Calculated properties

formula; case; method; effective coordination number of Mn; mean bond length of Mn [Å]; effective coordination number of Hf; mean bond length of Hf [Å]; effective coordination number of O; mean bond length of O [Å]
antipolar orthorhombic Pbca HfO2 with a manganese cation fraction of 9.38% and a compensating oxygen-vacancy concentration of 4.69% of O sites; cell and ions relaxed to zero stress, single Hf29Mn3O61 SQS cell; r²SCAN+rVV10; 5.4; 2.160; 6.6; 2.125; 3.5; 2.128